Q: What does PBEsol give for Cu-site Ge impurity at the edge dislocation (b = 1/2⟨110⟩) in copper (Fm-3m) (slip vector 1/2⟨110⟩ on (111), line sense along ⟨112⟩, one defect per 8.7 Å of dislocation length)?
A: The nearest-neighbor distance of Ge at the dislocation core is 2.46 angstrom, the Löwdin Q(Ge), core site is -1.15 e, the distance r from the core center, most stable site is 3.0 angstrom and the percentage excess in Voronoi volume at its preferred site in the pristine core is 5.2 %.